Simulation summary

Calculations on tetragonal ordered PbSi1.5Ge2.5 in I-4m2, no. 119 with rev-vdW-DF2 yield a density of states within about 0.2 eV of the Fermi level of 0.094 states/eV per atom, a shear modulus (Hill average) of 30.90 GPa, a Young's modulus (Hill average) of 77.31 GPa, an elastic constant C11 of 97.63 GPa, an elastic constant C12 of 25.80 GPa and an elastic constant C13 of 34.50 GPa.

Calculations on Mg3CdZn2O6 in Cm (-1.5% uniaxial strain along [010]) with PBEsol yield an energy relative to the unstrained cell of 1.006 meV/atom and a uniaxial stress, positive in tension of -1.647 GPa.

Calculations on orthorhombic ordered GaTe0.25Se0.25S0.5 in Fmm2, no. 42 with r2SCAN yield a calculated smallest direct gap of 0.250 eV.

With rVV10, we obtain for a sheet of HfZrSe4 (+3% uniaxial strain along a shortest lattice vector, other dimensions held) a mean electron mass of 0.31 m_e.